Calculated properties

We ran r2SCAN+U on rubidium sodium uranium fluoride (Rb3Na2UF9) [P-3m1] and found that its magnetic moment at the U site is 1.66 Bohr magnetons.
When copper titanium fluoride (Cu2TiF8) [C2/m] is calculated with r2SCAN+U+rVV10, the net magnetic moment μ is 0.00 μB per atom.
We ran DFT (r2SCAN) on Mn4ZnGa3 intermetallic [Pmmm] and found that its mean atoms-in-molecules (AIM) basin volume for Mn is 12.8 Å³, its mean atoms-in-molecules (AIM) basin volume for Zn is 14.4 Å³ and its mean atoms-in-molecules (AIM) basin volume for Ga is 15.9 Å³.
We ran DFT (r2SCAN) on MgTaIr2 intermetallic [Pmmm] and found that its σ_abs/V for a small spherical nanoparticle in water at λ = 400–700 nm is 12 μm²/μm³ and its σ_abs/V for a small spherical nanoparticle in water at λ = 700–1350 nm is 5.4 μm²/μm³.
When NbSeI [R3m] is calculated with r2SCAN+rVV10, the dE_g/dP is -41.8 meV/GPa, the calculated volume deformation potential of the band gap aV is 1.92 eV, the calculated logarithmic volume derivative of the minimum direct bandgap is 0.70 eV, the log-log slope of magnetic moment versus volume is 0.56 and the inverse volume compressibility is 45.9 GPa.
We ran DFT (r2SCAN) on NbPd5 [R32] and found that its mean atoms-in-molecules (AIM) basin volume for Nb is 12.9 Å³ and its mean atoms-in-molecules (AIM) basin volume for Pd is 15.6 Å³.
When PaLiCSe [R-3m] is calculated with DFT (r2SCAN), the formation energy is -1.13 eV/atom.
When FePt3 [Cmmm] is calculated with DFT (r2SCAN), the Vzz at the Fe nucleus is -4.28 ×10²¹ V/m² and the Fe-site field-gradient asymmetry parameter is 0.48.
When C32H34N4O10 [P-1] is calculated with hybrid DFT (HSE06), the calculated energy band gap is 1.78 eV.
When ScCsP2Se2S5 [C2] is calculated with r2SCAN+rVV10, the CBM effective mass is 0.69 m₀.
When Rb2BiCl5O20 [P-1] is calculated with DFT (r2SCAN), the NN Cl–O separation is 1.42 Å, the NN Bi–O separation is 2.28 Å and the NN Rb–O separation is 2.84 Å.
When Ti3Rh2In3 intermetallic [P-62m] is calculated with DFT (r2SCAN), the stiffness matrix element C11 is 230 GPa, the stiffness matrix element C12 is 109 GPa, the stiffness matrix element C13 is 88.4 GPa, the stiffness matrix element C33 is 197 GPa and the stiffness matrix element C44 is 64.7 GPa.